Calculated properties

DFT (PBEsol) gives Sr4CdS5 (space group I4/mmm) an orientationally averaged effective hole mass (harmonic average) of 0.628 m_e, a G_Hill of 32.94 GPa, a Young's modulus E in the Hill approximation of 82.48 GPa, an elastic stiffness coefficient c11 of 96.50 GPa and an elastic stiffness coefficient c12 of 44.48 GPa.
rev-vdW-DF2 gives hexagonal ordered InSe0.5S0.5 (space group P-6m2) (-1% biaxial strain in the (0001) plane) an orientationally averaged effective hole mass (harmonic average) of 0.199 m_e, a ΔE vs. the undeformed cell of 1.476 meV atom⁻¹ and a mean in-plane normal stress in the tension-positive convention of -0.828 GPa.
r2SCAN meta-GGA gives orthorhombic S (space group Cmcm) (at 1.5 GPa) (remark: doubtful) an orientationally averaged effective hole mass (harmonic average) of 0.710 m_e.
r2SCAN+D3(BJ) predicts that trigonal Sn4HfS4Se6 (space group P3m1) has an orientationally averaged effective hole mass (harmonic average) of 0.586 m_e and a median energy of optical transitions of 4.992 eV.